DFT results

threefold-coordinated Si with back bonds to one Ge, one O and one Si near the interface of HfO₂/SiO₂ on Si-strained Si₀.₇₅Ge₀.₂₅(001) (0.6 Å into the Si0.75Ge0.25 from interface 1, the upper (001) face of Si0.75Ge0.25 against SiO2, total charge +1, reaction: Si-H → bare Si + H in a nearby bond) was studied in DFT-HSE06 (remark: one path at one site in one model; this method missed its lab check), where its energy of the transition state relative to the neutral passivated site alone and a hole at the valence edge of Si0.75Ge0.25 equals 2.73 eV and its energy of the final state relative to the neutral passivated site alone and a hole at the valence edge of Si0.75Ge0.25 equals 1.94 eV.